First-principles data

C16H12Cl2OS (space group P2_1, No. 4) | r2SCAN+rVV10 | mean atoms-in-molecules (AIM) basin volume for C: 10.2 Å3 | mean atoms-in-molecules (AIM) basin volume for H: 6.1 Å3 | mean atoms-in-molecules (AIM) basin volume for O: 17.5 Å3 | mean atoms-in-molecules (AIM) basin volume for S: 24.6 Å3 | mean atoms-in-molecules (AIM) basin volume for Cl: 29.5 Å3
AlLa2Mg (space group Fm-3m, No. 225) | r2SCAN | σ_abs/V for a small spherical nanoparticle in water at λ = 400–700 nm: 14 μm²/μm³ | σ_abs/V for a small spherical nanoparticle in water at λ = 700–1350 nm: 3.9 μm²/μm³
RuYZn2 (space group Pnma, No. 62) | r2SCAN | reflectance at 450 nm: 50 % | reflectance at 550 nm: 52 % | reflectance at 633 nm: 55 % | reflectance at 650 nm: 56 %
FeSe4Ta (space group P2/m, No. 10) | r2SCAN+rVV10 | net magnetization: 0.0 μB per atom